crystal  space group  method  enthalpy of mixing ΔH$_{mix}$ from the I4mm end members RbCsMgCl$_4$ and RbCsMgBr$_4$ [meV/atom]
RbCsMgBr$_3$Cl  Imm2  vdW-DF2  -11.32